First-principles data

Calculations on Nb_i[0] in orthorhombic ordered NbAs0.125P0.875 in Amm2, No. 38 (32-atom host supercell, chemical potentials taken from the elemental phases) with DFT-r2SCAN yield a defect formation energy of 5.99 eV.

With PET-OMat-S (machine-learned potential), we obtain for Al_i[0] in cubic Ag7Al in Fm-3m, No. 225 (supercell size: 32 atoms, chemical potential limit: Al-rich) a defect formation energy of 1.34 eV.

Calculations on H_i[0] in rhombohedral Ba2PtNi in R3m, No. 160 (28-atom host supercell, chemical potentials taken from the elemental phases) with DFT (LDA) (remark: doubtful: it includes the strain energy of another functional's geometry) yield a defect formation energy of -0.63 eV.

Calculations on In_Sb[0] (site 1 of 6) in monoclinic In3Ga4AsSb6 in Cm, No. 8 (42-atom host supercell, chemical potentials taken from the elemental phases) with DFT-r2SCAN (remark: doubtful: it includes the strain energy of another functional's geometry) yield a defect formation energy of 1.46 eV.

Calculations on a neutral K-on-Rb antisite in Rb2KPdF6 in I4/m (30-atom cell, from the pure elements) with r2SCAN-L (remark: doubtful: it includes the strain energy of another functional's geometry) yield a defect formation energy of 0.12 eV.

With DFT-PBEsol, we obtain for Vac_Ti[0] in cubic Ti4PdS8 in F-43m, No. 216 (52-atom host supercell, chemical potentials taken from the elemental phases) a defect formation energy of 5.38 eV.

Calculations on Vac_Au[0] (next to 4 Au and 8 Pd) in tetragonal Pd4Au3Al in I4/mmm, No. 139 (32-atom host supercell, chemical potentials taken from the elemental phases) with DFT-PBEsol yield a defect formation energy of 1.59 eV.

Calculations on Sc_In[0] in tetragonal Sc4In2O in I4/mmm, No. 139 (35-atom host supercell, chemical potentials taken from the elemental phases) with r2SCAN+D3(BJ) yield a defect formation energy of 3.03 eV.

With DFT-r2SCAN, we obtain for Vac_S[0] (site 3 of 3) in monoclinic Ni2GaS3 in Cc, No. 9 (36-atom host supercell, chemical potentials taken from the elemental phases) a defect formation energy of 2.87 eV.

Calculations on Ga_Mg[0] in hexagonal MgV4GaC2 in P-6m2, No. 187 (32-atom host supercell, chemical potentials taken from the elemental phases) with MACE-MPA-0 (machine-learned potential) yield a defect formation energy of -1.29 eV.

Calculations on Ni_Ti[0] in tetragonal Ti2Ni9Zn in P4/mmm, No. 123 (48-atom host supercell, chemical potentials taken from the elemental phases) with DFT-r2SCAN (remark: doubtful: it includes the strain energy of another functional's geometry) yield a defect formation energy of 2.04 eV.

With DFT-HSE06, we obtain for Vac_As[0] (site 1 of 4) in trigonal In3PAs2 in P3m1, No. 156 (48-atom host supercell, chemical potentials taken from the elemental phases) (remark: doubtful: it includes the strain energy of another functional's geometry) a defect formation energy of 2.84 eV.

With DFT-r2SCAN, we obtain for Cu_Pt[0] in trigonal PtNiCuAl3 in P3m1, No. 156 (36-atom host supercell, chemical potentials taken from the elemental phases) a defect formation energy of 1.82 eV.

Calculations on Ni_i[0] in trigonal PdNiIn2Bi in P3m1, No. 156 (30-atom host supercell, chemical potentials taken from the elemental phases) with DFT-r2SCAN yield a defect formation energy of 0.72 eV.

With DFT-PBEsol, we obtain for a neutral O interstitial in HgSb2 in P-3m1 (27-atom cell, Sb-rich) a defect formation energy of -0.89 eV.

Calculations on Vac_Al[0] (next to 4 Sb) in monoclinic ordered Ga0.625Al0.375As0.25Sb0.75 in Pm, No. 6 (32-atom host supercell, chemical potentials taken from the elemental phases) with PET-OMat-S+D3(BJ) (machine-learned potential) yield a defect formation energy of 1.87 eV.

With DFT-PBEsol, we obtain for a neutral Zn vacancy in a sheet of CdZn2Se3 (36-atom cell, from the pure elements) a defect formation energy of 2.35 eV.

Calculations on Vac_La[0] in tetragonal SrLaRu2Si2 in P4mm, No. 99 (24-atom host supercell, chemical potentials taken from the elemental phases) with DFT-r2SCAN yield a defect formation energy of 2.68 eV.

With r2SCAN+SOC, we obtain for a neutral Te-on-W antisite in NbWS3Te in Pm (36-atom cell, from the pure elements) (remark: doubtful: it includes the strain energy of another functional's geometry) a defect formation energy of 4.07 eV.

With r2SCAN+rVV10, we obtain for Vac_Al[0] in orthorhombic Al2SnO5 in Cmcm, No. 63 (48-atom host supercell, chemical potentials taken from the elemental phases) (remark: doubtful) a defect formation energy of 12.90 eV.

Calculations on Vac_Mo[0] in orthorhombic TaMo2Si6 in C222, No. 21 (36-atom host supercell, chemical potentials taken from the elemental phases) with r2SCAN+SOC (remark: doubtful: it includes the strain energy of another functional's geometry) yield a defect formation energy of 3.29 eV.

With SCAN+rVV10, we obtain for a neutral H interstitial in Ca5Se4Te in I4/m (30-atom cell, from the pure elements) (remark: doubtful: it includes the strain energy of another functional's geometry) a defect formation energy of 1.89 eV.

With r2SCAN+SOC, we obtain for a neutral B interstitial in Zr7TiN8 in P4/mmm (32-atom cell, from the pure elements) (remark: doubtful: it includes the strain energy of another functional's geometry) a defect formation energy of 3.20 eV.

Calculations on Vac_C[0] (next to 3 Nb and 3 Ti) in rhombohedral Ti2WNb2C5 in R3m, No. 160 (40-atom host supercell, chemical potentials taken from the elemental phases) with DFT-PBEsol yield a defect formation energy of 0.69 eV.